With optB86b-vdW, we obtain for Ag substituting for Pt (site 1 of 2) in Ti6Pt7Al16 (space group Fm-3m) (1 in 7) a density of states within about 0.4 eV of the Fermi level of 0.366 states/eV per atom.
Calculations on FeGe2 (space group I4/mcm) with DFT-HSE06 yield a density of states within about 0.4 eV of the Fermi level of 0.259 states/eV per atom, a spin polarisation near the Fermi level of 22.84 % and a largest spin moment on one atom of 2.687 μB. Experiment gives it an ordered moment of 1 μB (for Fe, 4.2 K, approximate).
Calculations on copper-site iron (4-fold site) in SrCu7O12 (space group Im-3, no. 204) (substituted fraction x = 1/14) with DFT-r2SCAN yield a density of states within about 0.4 eV of the Fermi level of 0.393 states/eV per atom, a spin polarisation near the Fermi level of -0.24 %, a net spin moment of the cell of 3.524 μB and a largest spin moment on one atom of 3.173 μB.
With DFT-PBEsol, we obtain for neutral interstitial hydrogen in Pt3Cu2Al10 (space group I4/mmm, no. 139) (30-atom supercell) a density of states within about 0.4 eV of the Fermi level of 0.337 states/eV per atom.
With vdW-DF-C09, we obtain for antimony-site tin (4-fold site) in La2IrNi4Sb3 (space group P-4m2, no. 115) (doped with 16.7% tin) a density of states within about 0.4 eV of the Fermi level of 0.922 states/eV per atom.
Calculations on a neutral germanium-on-aluminum antisite defect in Co2Al2Ge (space group P-3m1, no. 164) (30-atom supercell) with AM05 yield a density of states within about 0.4 eV of the Fermi level of 0.573 states/eV per atom.
With DFT-HSE06, we obtain for Sc4SbTe2S2 (space group C2/m, no. 12) a density of states within about 0.4 eV of the Fermi level of 0.259 states/eV per atom and an energy of mixing from Sc4SbTe4 and Sc4SbS4 in the C2/m structure of 10.61 meV/atom.
With DFT-HSE06, we obtain for Sc substituting for Y (8-fold site) in Y5Ge3 (space group P63/mcm) (1 in 20) a density of states within about 0.4 eV of the Fermi level of 0.423 states/eV per atom.
Calculations on aluminum-site lead (4-fold site) in CaAgAl6 (space group P4/mmm, no. 123) (substituted fraction x = 1/24) with DFT-PBEsol yield a density of states within about 0.4 eV of the Fermi level of 0.286 states/eV per atom.
With r²SCAN+rVV10, we obtain for tantalum-site bismuth in Hf3TaMn4 (space group P4/mmm, no. 123) (substituted fraction x = 1/4) a density of states within about 0.4 eV of the Fermi level of 0.869 states/eV per atom, a spin polarisation near the Fermi level of -41.22 % and a largest spin moment on one atom of 2.886 μB.
With vdW-DF2, we obtain for niobium-site bismuth in Nb3Te4 (space group P63/m, no. 176) (substituted fraction x = 1/12) a density of states within about 0.4 eV of the Fermi level of 0.489 states/eV per atom.
With DFT-PBEsol, we obtain for Cu substituting for Si (6-fold site) in Zr2Ni12Si7 (space group P-3) (1 in 14) (remark: doubtful: the average over energy may be far from the value at the Fermi level itself, and can even change the other way) a density of states within about 0.4 eV of the Fermi level of 0.564 states/eV per atom.
Calculations on niobium-site vanadium in NbSi (space group P213, no. 198) (substituted fraction x = 1/16) with DFT-r2SCAN yield a density of states within about 0.4 eV of the Fermi level of 0.461 states/eV per atom.
Calculations on rhodium-site copper in TiRh3 (space group Pm-3m, no. 221) (doped with 4.17% copper) with r²SCAN+SOC yield a density of states within about 0.4 eV of the Fermi level of 0.819 states/eV per atom.
With HISS, we obtain for Sc substituting for Ta in TiTaV2Ge2 (space group P4mm) (1 in 4) a density of states within about 0.4 eV of the Fermi level of 0.310 states/eV per atom.
Calculations on Pt6AuCu5 (space group Immm, no. 71) with GAM yield a density of states within about 0.4 eV of the Fermi level of 0.958 states/eV per atom.
Calculations on platinum-site gold (next to 3 Pt and 9 Rh) in Rh7Pt5 (space group C2/m, no. 12) (doped with 10% gold) with DFT-HSE06 yield a density of states within about 0.4 eV of the Fermi level of 1.076 states/eV per atom.
With DFT-HSE06, we obtain for a neutral Zr vacancy in Zr3PtCu2Al3 (space group P31m) (27-atom cell) a density of states within about 0.4 eV of the Fermi level of 0.471 states/eV per atom.
Calculations on Ag2GaGeTe4 (space group I-4) with r²SCAN+rVV10 yield a density of states within about 0.4 eV of the Fermi level of 0.313 states/eV per atom.
Calculations on a neutral scandium-on-titanium antisite defect (site 1 of 2) in ScTi3 (space group Pmmn, no. 59) (32-atom supercell) with DFT-PBEsol yield a density of states within about 0.4 eV of the Fermi level of 1.259 states/eV per atom.
With MS1, we obtain for hafnium-site zirconium (3-fold site) in Hf4SeS (space group P-6m2, no. 187) (substituted fraction x = 1/16) a density of states within about 0.4 eV of the Fermi level of 0.445 states/eV per atom.
With HISS, we obtain for Ti2MnRh2CoAl2 (space group P-4m2, no. 115) (remark: doubtful: the average over energy may be far from the value at the Fermi level itself, and can even change the other way) a density of states within about 0.4 eV of the Fermi level of 0.036 states/eV per atom.
With DFT-r2SCAN, we obtain for V2Ru3Ir3 (space group P-6m2) a density of states within about 0.4 eV of the Fermi level of 1.013 states/eV per atom.
With DFT-r2SCAN, we obtain for V5Ga2C3 (space group R-3m, no. 166) a density of states within about 0.4 eV of the Fermi level of 0.534 states/eV per atom.